First-principles data

[r2SCAN] LiSi₅C₅ in P3m1: E_form = -0.24 eV atom⁻¹
[r2SCAN+rVV10] RuRh₃In₄ in P4/mmm: E_form = -0.44 eV atom⁻¹
[HSE06] BiAs₃O₆ in P2₁3: E_form = -1.13 eV atom⁻¹
[r2SCAN+rVV10] ordered Sn₀.₅Si₀.₅As in R3m: E_form = 0.00 eV atom⁻¹
[r2SCAN+rVV10] MnAl2Sb2Te in P3m1: E_form = -0.31 eV atom⁻¹
[r2SCAN] Hf₃N₄H in P4mm: E_form = -1.50 eV atom⁻¹
[r2SCAN+rVV10] CsKSn₂O₃ in R-3m: E_form = -1.61 eV atom⁻¹
[r2SCAN+U] Na3CaFe2(PO4)3 in R-3c: E_form = -2.49 eV atom⁻¹
[r2SCAN] Al₂₅Si₄ in I-43m: E_form = 0.15 eV atom⁻¹
[r2SCAN] Li15MgCu8Sn8 in F-43m: E_form = -0.33 eV atom⁻¹
[r2SCAN] Co₃Ge₂Sb in P6/mmm: E_form = -0.03 eV atom⁻¹
[r2SCAN] Zn3GaAl4 in R3m: E_form = 0.04 eV atom⁻¹
[r2SCAN] K₄MgP₁₄ in P1, NSP calculation: E_form = -0.41 eV atom⁻¹
[r2SCAN] Fe₃Pd in Fm-3m: E_form = 0.01 eV atom⁻¹
[r2SCAN+rVV10] LiIn₃GaP₃TeS in C2: E_form = -0.59 eV atom⁻¹
[r2SCAN] HoCoSb in F-43m: E_form = -0.62 eV atom⁻¹
[r2SCAN] Mg₆P₃N in Ia-3: E_form = -0.74 eV atom⁻¹
[r2SCAN] Ba₂ZnS₃ in Pnma: E_form = -1.96 eV atom⁻¹
[r2SCAN] Zr₂CoNiGeSb in R3m: E_form = -0.80 eV atom⁻¹
[r2SCAN] TlBO₂ in R-3c: E_form = -1.93 eV atom⁻¹
[r2SCAN] Sn₁₃Ge₄ in Fd-3m: E_form = 0.06 eV atom⁻¹
[r2SCAN] Sc₃Zn₂AlB₁₂ in P6/mmm: E_form = -0.33 eV atom⁻¹
[HSE06] MoGeAs in C2/m: E_form = -0.23 eV atom⁻¹
[r2SCAN+rVV10] LiBe₅(NO₂)F₁₂ in P1: E_form = -2.88 eV atom⁻¹